- V2O3 [R-3], (11-20) surface, 4.8 Å film: DFT (PBEsol) electron work function 4.4 eV; vs observed: V2O3 (R-3c): work function = 4.9 eV (photoemission spectroscopy)
- Au6HfMg5 (100) [#12], d_slab = 7.0 Å: DFT-LDA electron work function 4.3 eV
- Mo2Nb6Ta (100) [#12], d_slab = 9.7 Å: HSE06 hybrid DFT electron work function 3.7 eV
- BiAu, thin (110)-oriented layer, about 10 Å thick, with palladium in place of the outermost gold: r2SCAN meta-GGA electron work function 4.3 eV
- Ir8Rh, (100) film, about 8 Å thick ({110} on the underlying cubic axes), with Co for the outermost Ir: MS1 electron work function 4.5 eV
- Ta3HfSi2 (110) [#42], d_slab = 6.6 Å: DFT (PBEsol) electron work function 4.0 eV
- Zn2AgPd8 (001) [#71], d_slab = 11.9 Å: HSEsol electron work function 5.0 eV
- NiRuW2 (100) [#139], d_slab = 5.7 Å: r2SCAN+rVV10 electron work function 4.6 eV